Computed values

HSE06 run on Na2GeSSe2 in Cmc2_1, no. 36, on the lattice of Ag2GeSSe2 finished: calculated smallest direct gap = 3.072 eV, median energy of the optical transitions = 7.207 eV